Task: estimate the DFT (LDA) result for Cu2ZnSiTe4 [I-42m].
Answer: energy of formation -0.15 eV per atom